crystal & symmetry & system & theory & remark & result \\
\hline
α-quartz SiO2 & - & Cu-Mg pair (Cu_i–Mg_Si), charge -1 & r2SCAN & - & mean QTAIM charge q(O) of 2 atoms 1.4 Å from the centre of the defect -1.54 e; QTAIM charge of a single O atom 2.7 Å away from the defect centre -1.60 e; QTAIM charge of a single Si atom 2.7 Å away from the defect centre 3.24 e; QTAIM charge of a single Si atom 2.8 Å away from the defect centre 3.24 e; QTAIM charge of a single O atom 2.9 Å away from the defect centre -1.60 e; QTAIM charge of a single O atom 3.2 Å away from the defect centre -1.64 e \\
hydroxylated m-HfO2(-111) with 2.3 terminal OH, 2.3 bridging OH and 2.3 H2O per nm² & - & surface O atom (bonded to O and 3 Hf; 2.4 Å below the adsorbate-free surface's top heavy atom; one of 2 alike) beside reacted F2 (split into 2 × F (on Hf)), coverage 0.76 per nm² & r²SCAN on r²SCAN+rVV10 geometries & other products may be lower & initial-state Bader charge of O (no core hole) -0.70 e \\
quartz-type GeO2 & - & vacancy-P pair (Vac_Ge–P_Ge), charge -3 & r2SCAN & - & QTAIM charge of a single O atom 1.9 Å away from the defect centre -1.48 e; QTAIM charge of a single O atom 2.2 Å away from the defect centre -1.23 e; QTAIM charge of a single O atom 2.9 Å away from the defect centre -1.23 e; QTAIM charge of a single O atom 3.1 Å away from the defect centre -1.23 e; QTAIM charge of a single Ge atom 3.2 Å away from the defect centre 2.43 e; QTAIM charge of a single Ge atom 3.4 Å away from the defect centre 2.50 e \\
bixbyite In2O3 & Ia-3 & Sn-Mg pair (Sn_In–Mg_In), charge 0, on the In site with 6 O at 2.13 to 2.23 Å and the In site with 6 O at 2.18 Å & r2SCAN & - & mean QTAIM charge q(O) of 2 atoms 1.4 Å from the centre of the defect -1.33 e; QTAIM charge of a single O atom 2.6 Å away from the defect centre -1.29 e; QTAIM charge of a single O atom 2.7 Å away from the defect centre -1.34 e; mean QTAIM charge q(O) of 2 atoms 2.8 Å from the centre of the defect -1.31 e; mean QTAIM charge q(In) of 2 atoms 2.9 Å from the centre of the defect 1.92 e; QTAIM charge of a single O atom 3.1 Å away from the defect centre -1.33 e \\
monoclinic ZrO2 & - & H-Nb pair (H_i–Nb_Zr), charge 0, atom: O with 1 Nb at 1.96 Å and 2 Zr at 2.11 to 2.22 Å, 2.0 Å from the defect & r2SCAN & - & ground-state partial charge on oxygen from Bader analysis -1.24 e; O Bader charge variation ΔQ with respect to the perfect lattice 0.06 e \\
HfZrO4 & Pc & Ta-Sc pair (Ta_Hf–Sc_Hf), polar orthorhombic phase, Hf and Zr in alternate (001) planes, charge 0 & r2SCAN & - & QTAIM charge of a single O atom 1.2 Å away from the defect centre -1.32 e; QTAIM charge of a single O atom 1.3 Å away from the defect centre -1.28 e; QTAIM charge of a single O atom 2.3 Å away from the defect centre -1.30 e; QTAIM charge of a single O atom 2.7 Å away from the defect centre -1.35 e; mean QTAIM charge q(O) of 4 atoms 2.9 Å from the centre of the defect -1.31 e; QTAIM charge of a single O atom 3.2 Å away from the defect centre -1.32 e \\
hydroxylated h-La2O3(0001) with 10.0 OH nm⁻² & - & surface O atom (bonded to H and 2 La, and to Zr of the adsorbate; level with the adsorbate-free surface's top heavy atom; one of 2 alike) beside the adsorbed product of the step O-Zr(C5H5)(NMe2)2* + H2O → O-Zr(C5H5)(NMe2)(OH)* + HNMe2 (earlier: ZrCp(NMe2)3 binds at O-H and loses NMe2 as HNMe2), coverage 0.83 per nm² & r²SCAN on r²SCAN+rVV10 geometries & one of several forms of this termination; the surface is metastable, as it has a lower form; the product may have lower forms; a little less sure, as it converged slowly & net Bader charge of the core-ionized oxygen atom, core-hole charge included -0.84 e \\
wurtzite ZnO(10-10) face after fluorination to 11.9 F atoms per nm² & - & surface O atom (bonded to 2 Zn, and to Cl of the adsorbate; 1.6 Å below the adsorbate-free surface's top heavy atom) beside reacted ClF3 (split into ClF2 (on O and Zn) and F (on Zn)), coverage 0.75 per nm² & r²SCAN on r²SCAN+rVV10 geometries & the surface is metastable, as it has a lower form; other products may be lower & initial-state Bader charge of O (no core hole) -0.87 e \\
rhombohedral LaAlO3 & R-3c & vacancy of Al next to a vacancy of O, charge -3 & r2SCAN & the vacancy's electrons may be shared out unevenly & mean QTAIM charge q(O) of 2 atoms 3.4 Å from the centre of the defect -1.58 e; mean QTAIM charge q(O) of 2 atoms 3.5 Å from the centre of the defect -1.58 e; mean QTAIM charge q(La) of 2 atoms 3.7 Å from the centre of the defect 2.13 e \\
hydroxylated alpha-phase Al2O3 (0001) with 15.3 × 10¹⁴ bridging OH groups per cm² & - & surface O atom (bonded to H and 2 Al, and to Al of the adsorbate; donating 2 H bonds to O; level with the adsorbate-free surface's top heavy atom; one of 2 alike) beside the adsorbed product of the step O-AlMe(OiPr)* + O3 → O-Al(OiPr)(OOOMe)* (earlier: AlMe2(OiPr) monomer binds at O-H and loses Me as CH4), coverage 0.73 per nm² & r²SCAN on r²SCAN+rVV10 geometries & the product may have lower forms & initial-state Bader charge of O (no core hole) -1.54 e; net Bader charge of the core-ionized oxygen atom, core-hole charge included -0.95 e; range (max − min) of O 1s shifts over like atoms in the initial-state approximation 0.16 eV \\
B1 MgO & - & Sc-B pair (Sc_Mg–B_Mg), charge 0, atom: O with 1 B at 1.50 Å and 4 Mg at 2.08 to 2.33 Å, 1.5 Å from the defect & r2SCAN & - & ground-state partial charge on oxygen from Bader analysis -1.68 e; O Bader charge variation ΔQ with respect to the perfect lattice -0.01 e \\
OH-terminated β-Ga2O3(010) with 5.8 terminal and 5.8 bridging hydroxyls per nm² & - & surface O atom (bonded to H and Ga, and to Sn of the adsorbate; donating an H bond to O; 0.4 Å below the adsorbate-free surface's top heavy atom; one of 2 alike) beside the adsorbed product of the step O-H* + O-Sn(NMe2)3* → (O)2Sn(NMe2)2* + HNMe2 (earlier: Sn(NMe2)4 binds at O-H and loses NMe2 as HNMe2), coverage 0.73 per nm² & r²SCAN on r²SCAN+rVV10 geometries & the product may have lower forms & initial-state Bader charge of O (no core hole) -1.30 e; net Bader charge of the core-ionized oxygen atom, core-hole charge included -0.82 e; range (max − min) of O 1s shifts over like atoms in the initial-state approximation 0.05 eV \\